cubic BAs [F-43m, no. 216], nearest-neighbor V_As–Be_B pair, charge 0, atom: Be with 3 As at 2.18 Å, part of the defect by r2SCAN ΔSCF (remark: such values missed their lab check, which had only other elements; one k-point can split like atoms by about 0.3 eV; functionals differ on Be's initial-state shifts) => initial-state part of the Be 1s shift (relative to Be on B's site at charge -1) 1.83 eV, final-state (screening) part of the Be 1s shift (relative to Be on B's site at charge -1) -0.13 eV